Calculations on Ba3NiC6 [P63/m] (temperature: 300) with Boltzmann equation in PET-MAD, on a structure that the potential relaxed and DFT didn't yield a MLIP-BTE fraction of phonon thermal conductivity arising from intermode tunneling at 300 K of 8.64 %, a proportion of heat-carrying phonon scattering due to 4-phonon interactions at 300 K (Peierls-Boltzmann equation, machine-learning force field) of 24.5 %, a phonon MFP at 50% of cumulative κL at 300 K from the Boltzmann transport equation with an MLIP of 34.8 nm, a 300 K lattice thermal conductivity (LTC) along a from the Peierls–Boltzmann equation using a machine-learned potential of 1.53 W/m·K, a BTE-calculated LTC along the b axis at 300 K using a machine-learning force field (MLFF) of 1.53 W/m·K and a phonon thermal conductivity along the c axis at 300 K from the BTE with an ML potential of 3.01 W/m·K. Calculations on Al6Ba3Ge2O16 [P1, #1] (temperature: 300) with Boltzmann equation in PET-MAD, on a structure that the potential relaxed and DFT didn't yield a MLIP-BTE fraction of phonon thermal conductivity arising from intermode tunneling at 300 K of 40.32 %, a proportion of heat-carrying phonon scattering due to 4-phonon interactions at 300 K (Peierls-Boltzmann equation, machine-learning force field) of 12.6 %, a phonon MFP at 50% of cumulative κL at 300 K from the Boltzmann transport equation with an MLIP of 3.1 nm, a 300 K lattice thermal conductivity (LTC) along a from the Peierls–Boltzmann equation using a machine-learned potential of 1.37 W/m·K, a BTE-calculated LTC along the b axis at 300 K using a machine-learning force field (MLFF) of 1.23 W/m·K and a phonon thermal conductivity along the c axis at 300 K from the BTE with an ML potential of 2.02 W/m·K.